1. K₄CeHo₃O₈ (space group R3̄m): r2SCAN+U net moment without the 4f moments of Ho 1 μB per formula unit, magnetisation without the 4f moments of Ho 0.045 T